DFT results

Q: What does r2SCAN+rVV10 with HSE06 band edges give for ML WSe2 in contact with Au(100) (remark: this method failed a lab check: a barrier's change between two contacts, against spectra)?
A: The electron barrier is 0.893 eV and the hole barrier is 0.857 eV.

Task: estimate the r2SCAN+rVV10 result for stannite Cu2HgSiTe4(001).
Answer: ionization energy 4.77 eV

Q: What does r2SCAN+rVV10 give for rocksaline MgMoN2(10-12) on rock-salt MgO(100)?
A: The work of separation is 1.21 J/m², the shortest distance across is 2.14 Å and the interface dipole is 1.69 eV.

Q: What does r2SCAN+rVV10 with HSE06 band edges give for the fcc Ac(110)/tetragonal Ba2CaWO6(112) interface, coincidence cell 3 (remark: this method failed a lab check: a barrier's change between two metals on one substrate)?
A: The electron barrier is 0.194 eV and the hole barrier is 4.05 eV.

Task: estimate the r2SCAN+rVV10 with HSE06 band edges result for the tetragonal PdSe(100)/rhombohedral RbErO2(0001) heterojunction (remark: 4f levels left out).
Answer: valence offset (film less substrate) -0.0429 eV and conduction offset (film less substrate) -4.22 eV

Q: What does HSE06 + spin-orbit coupling give for the GaAs0.6875P0.3125/In0.4375Al0.5625P interface, strained to GaAs (110)?
A: The electron barrier from the first layer into the second is -0.00835 eV, the hole barrier from the first layer into the second is 0.700 eV, the theoretical first layer's gap is 1.50 eV and the theoretical second layer's gap is 2.20 eV.

Task: estimate the r2SCAN with HSE06 band edges result for the HfO2/BaIr interface (remark: a learned potential made the glass; doubtful).
Answer: hole barrier 4.61 eV

Task: estimate the r2SCAN+rVV10 with HSE06 band edges result for the orthorhombic CrB(010)/cubic SiGe(110) interface (remark: this method failed a lab check: a barrier's change between two metals on one substrate).
Answer: electron barrier 0.675 eV and hole barrier 0.333 eV